DFT results

* TiN(111), with a full layer of O in the places of the next N, and H on one O in three, reaction [C5H13O2Si]* + Ru(tmm)(CO)3 → [C5H13O2Si]Ru(tmm)(CO)2* + CO (Ru(tmm)(CO)3 = tricarbonyl(trimethylenemethane)ruthenium) at a full inhibitor layer of trimethoxy(propyl)silane (bound by Si(nPr)(OMe)3 + H* → SiC5H13O2* + CH4O; 1.8 per nm²), 1.62 nm² cell: rev-vdW-DF2//r2SCAN+rVV10 (remark: not checked against measurements) transition-state level, with the zero of energy at the separated reactants 1.59 eV, activation energy Ea referenced to the adsorbed state 2.09 eV, reaction energy before product desorption, relative to the separated reactants 1.27 eV, reaction energy from the separated reactants to the separated products 1.41 eV
* N on O's site in a stack of amorphous HfO2 between TaN(001) electrodes, 2.1 Å from the electrode's outer plane at interface 1, at a site bonded to 3 Hf + 1 Ta, 8.0×10¹³ per cm²: DFT-PBEsol (remark: one site in one model; not checked against measurements) defect formation energy for electrons exchanged with the electrode Fermi level, with respect to N2 and O2 molecules 2.28 eV
* rutile TiO2 with 1 Y for Ti and 1 interstitial H in 8 formula units, lowest arrangement found, stress-free, space group P1, the ideal rutile cell's axes a ≤ b: r2SCAN+rVV10 (remark: not checked against measurements) unit cell parameter a 4.634 Å, b lattice parameter 4.754 Å, lattice constant c 3.027 Å, unit-cell volume per formula unit (V/Z) 33.30 Å³, largest absolute difference between a cell angle and 90° 3.1 degrees
* XeF2 on monoclinic HfO2(001) after fluorination to 7.6 bridging F per square nanometre, not dissociated, surface concentration 0.95E14 cm-2: HSE06-D3//r2SCAN+rVV10 (remark: not checked against measurements; one of several forms of this termination; the surface is metastable, as it has a lower form; at best metastable, as a reacted form is lower in r2SCAN+rVV10) E_ads (negative for stable adsorption) -1.00 eV
* slab model of the orthorhombic Pca21 ZrO2 (001) surface (free-standing, 12 cation layers), polar c axis, F⁻ adsorption on the positive face and F-for-O substitution on the negative face, 1 of each per 27 Å² surface cell: r2SCAN+rVV10 (remark: not checked against measurements) mean d(M–F_2c) at the P⁻ surface 2.15 Å, mean Bader charge on F atoms coordinated to 2 cations on the negatively poled surface -0.77 e, mean d(M–O_2c) at the P⁻ surface 1.99 Å, mean Bader charge on O atoms coordinated to 2 cations on the negatively poled surface -1.20 e, mean d(M–O_3c) at the P⁻ surface 2.18 Å, mean Bader charge on O atoms coordinated to 3 cations on the negatively poled surface -1.35 e
* aqueous cleavage of the Si-O bond of Si(CH3)-O at a corner of the cage Si4O6, whose other corners bear H (a cluster model of a low-k organosilicate) by HF, 3 additional explicit H₂O, etchant at 1 mol L⁻¹, associative reaction path: r2SCAN-D4/SMD//B3LYP-D4 (remark: this method missed its lab check) effective activation Gibbs energy at 25 °C (maximum rise above the lowest preceding minimum, reactants included) 54.7 kJ/mol, log10 of the per-bond transition state theory rate in s⁻¹ at 25 °C in 1 M etchant 3.2
* the aqueous cleavage of the Y-O bond of Y(OH)2(H2O)-OY(OH)2(H2O) (a cluster model of Y2O3) by HF2⁻, 3 further explicit waters, etchant at 1 mol/L, a path on which the metal first binds the new group: r2SCAN-D4/SMD//B3LYP-D4 (remark: this method missed its lab check; includes the metal's uptake of water; the metal may hold too few waters; forms with a further bridge, which can be much lower, were left out) ΔGRC relative to isolated reactants (T = 25 °C) -70.0 kJ/mol, G(TS1) − G(separated reactants) for Y–F formation at 25 °C -55.0 kJ/mol, Gibbs free energy of the first intermediate (bond intact, new non-water ligand on the metal) relative to the separated reactants at 25 °C -111.3 kJ/mol, ΔG of TS2 vs. separated reactants (Y–F formation, 25 °C) -74.7 kJ/mol, ΔG(separated reactants → Int2) at 25 °C, with the bond still intact and a new ligand other than water on the metal -132.4 kJ/mol, G_rel of the 3rd TS (Y-O bond-breaking step, T = 25 °C, zero at isolated reactants) -93.5 kJ/mol
* amorphous SiO2, one Xe atom, at one cell's bottleneck, in a ring of 7 Si and 7 O atoms, centred 2.19 Å from the nearest atom of the undisturbed glass, closest contact Xe to O 2.71 Å: r2SCAN+rVV10 (remark: a learned potential made the glass) jump length across the barrier 4.2 Å, Δr_max of the glass atoms (initial to final state of the jump) 0.3 Å, ΔE‡ for that one hop from the shallower to the deeper site (coarser settings) 1.51 eV, barrier height of that single hop above the lower of its two minima, at coarser numerical settings 2.67 eV
* the sixth transition state in the aqueous cleavage of the Si-O bond of SiF3-OSi(OH)3 (a cluster model of SiO2) by HO2⁻ (keeping its O-O bond), 3 further explicit waters, etchant at 1 mol/L, associative path; at this point: Si-O breaks: ωB97M-V/SMD//B3LYP-D4 Wiberg bond index of the Si–O bond to the leaving group 0.17, central Si atomic charge (IAO) 1.97 e, intrinsic atomic orbital (IAO) charge of the departing oxygen -0.88 e
* slab model of the orthorhombic Pca21 Hf0.5Zr0.5O2 (110) surface (free-standing, 8 cation layers), clean slab, biaxial strain of +3%, polar axis along c, alternating Hf/Zr layers: LDA on r2SCAN+rVV10 geometries (remark: not checked against measurements) specific surface energy (mean of both faces, relative to the equally strained crystal) 1.6 J/m^2, energy above the unstrained bulk P21/c phase 663.5 meV per cation, E_bulk(parent crystal, same strain) − E_bulk(monoclinic P21/c, unstrained) 165.7 meV per cation, unsigned vacuum potential jump ΔV_vac between opposite faces 0.00 eV
* the gas-phase dissociative electron attachment e⁻ + MoOS → MoO + S⁻: r2SCAN-D4//ωB97X-D3(BJ) (remark: not checked against measurements) minimum energy thermochemically required for the reaction at 0 K 2.79 eV
* GaN, substitutional F on the N site (FN), charge +1, spin 1/2, about Cs symmetry, nucleus: F with 3 Ga at 2.05 to 2.07 Å, part of the defect, 2.67 Å from the atom with the most spin: PBEsol on HSE06 geometries (remark: this charge is never the stable one) Voronoi spin population of the atom 0.125 electrons
* amorphous Si44N62H26 (a model of SiN:H at 20 at.% H concentration), reaction Si-H + H2 → Si-H + H2 of one molecule with one Si-H bond, attack at Si bearing 1 H and 3 N, leaving H attached to 1 Si, one 1.48 Å bond chosen as representative: transition-state theory on r2SCAN+rVV10 (remark: not checked against measurements; the glass is a bond-switching model; other bonds change too; may be several orders of magnitude too high; no tunnelling or back reaction) log₁₀ k (k in s⁻¹, from the reactant complex, 25 °C) -31.2, log10 of the reaction rate per bond in s⁻¹ at 25 °C, in equilibrium with the gas at 1 bar -36.9
* a Si dangling bond (backed by two Si and one O) with added Cl near the interface of Al2O3 on Si(001), 0.6 Å into the Si from interface 2, the lower (001) face of Si against Al2O3: DFT-HSE06 (remark: one site in one model; the site was built around H, so may be tight; a lower structure may be missing; not checked against measurements) energy gain on capture of a free Cl atom (positive if bound) without change of the charge state 0 4.12 eV, chlorine binding energy referenced to the free atom for a Fermi level at the silicon valence band edge (positive when bound) 3.82 eV, binding energy relative to an isolated Cl atom with the Fermi level at Si midgap (positive = bound) 4.07 eV, energy gained on binding a free chlorine atom when the Fermi level lies at the conduction band minimum of silicon 3.50 eV
* gas-phase ion-pair formation e⁻ + GaMe2(NiPr2) → GaMe2⁻ + NiPr2⁺ (rearranged) + e⁻: ωB97M-V//ωB97X-D3(BJ) (remark: not checked against measurements) minimum energy thermochemically required for the reaction at 0 K 7.46 eV
* P-4m2 Si3Ge doped with 1.5×10²¹ cm⁻³ Ga (4.17% of the Si sites), ordered alloy, periodic array of neutral dopants, site beside 2 Si and 2 Ge, at the undoped r2SCAN lattice, site symmetry mm2, no spin-orbit coupling: TASK on r2SCAN geometries (remark: not checked against measurements; another form is close in energy, and other methods may prefer it) impurity potential seen by holes 0.34 eV from EV at a crystal momentum transfer of 0.81 Å⁻¹ (rms matrix element × V_cell) 110 eV Å³
* Pca2₁ Hf0.5Zr0.5O2 with 6.25% Ce on the cation sites, coherently strained (001) film, +2% biaxial, disorder represented by one Hf15Zr15Ce2O64 quasirandom cell, single ferroelectric domain, 1-axis long, 3-axis parallel to the fluorite-referenced polarization: DFT-r2SCAN (remark: not checked against measurements) elastic stiffness C11 201 GPa, elastic stiffness C22 359 GPa, elastic stiffness C33 349 GPa, elastic stiffness C23 109 GPa, elastic stiffness C13 56 GPa, elastic stiffness C12 59 GPa
* amorphous ternary oxide containing indium and gallium in a mole ratio of 3 to 1, In atom (bonded to 6 O; 3.08 Å from the defect) at interstitial H (charge -1; as a hydroxyl; nearest metals In at 2.6 Å, Ga at 2.6 Å, In at 2.8 Å, In at 2.8 Å and In at 3.1 Å): DFT-r2SCAN (remark: such values missed their lab check, which had only other elements; a learned potential made the glass; it may ionize in a larger cell; metals trap two of the electrons, and in HSE06 such forms are almost never as stable as charge +1; includes a lasting rearrangement of the glass) ¹¹⁵In nuclear quadrupole coupling constant (C_Q) 116 MHz, EFG asymmetry parameter η 0.80
* InGaZnO4:Tl (R3m, 11.1% substitution on the Ga site, [Tl] = 1.4×10²¹ cm⁻³), periodically doped crystal, Ga and Zn segregated by layer, neutral dopants, cell held at the pristine r2SCAN size and shape, no spin-orbit interaction: LAK on r2SCAN geometries (remark: not checked against measurements) Ω_cell × rms electron–dopant matrix element Mkk′ for k and k′ 0.73 Å⁻¹ apart at 1.51 eV from the band edge 190 eV Å³
* reaction Ru(PhEt)(chd)* → Ru(cyclo[C(CHCH3)CHCHCHCHCH])(chd)* + H* on Ru(0001) precovered with 0.6 PhEt per nm², 1.59 nm² cell, PhEt: ethylbenzene, chd: 1,3-cyclohexadiene: rev-vdW-DF2 breaking C-H bond distance at the TS 1.46 Å, transition-state imaginary-mode wavenumber with immobile slab atoms, sign dropped 844 cm⁻¹, net Bader charge of the adsorbate at the transition state -0.30 e, zero-point vibrational energy correction to the forward reaction barrier -0.14 eV
* the gas-phase reaction BaCp2 + H2O → BaCp(OH) + CpH: ωB97M(2)//PBE0-D3(BJ) (remark: not checked against measurements; the saddle lies below the separated products; the barrier from the reactants' complex may be much higher) Δ‡H (one step, 298 K, from separated reactants) 26.5 kJ/mol
* pristine copper (111) substrate, C atom (bonded to 3 H and C; 2.9 Å above the adsorbate-free surface's top heavy atom) of intact adsorbed AlEt3, coverage = 1.14/nm2: PBEsol ΔSCF on r2SCAN+rVV10 geometries (remark: not checked against measurements) core-level C 1s binding-energy shift (relative to C bonded to 3 H and C in gaseous AlEt3, after adding the adsorbate-free surface's work function) -1.22 eV
* non-crystalline In–Ga–Zn oxide with [In]:[Ga]:[Zn] = 5:1:3, O atom (bonded to 2 In and 1 Ga; 3.41 Å from the defect) at interstitial H (charge +1; as a hydroxyl; nearest metals Zn at 2.2 Å, Ga at 2.4 Å, In at 2.5 Å, In at 2.8 Å and In at 2.9 Å): HSE06 on r2SCAN geometries (remark: such values missed their lab check; a learned potential made the glass) ¹⁷O quadrupolar coupling constant C_Q 5.12 MHz
* Ta (space group Im-3m): RPBE E_coh per atom 7.48 eV atom⁻¹; vs experimental value: cohesive energy = 8.02 eV per atom (sublimation energy)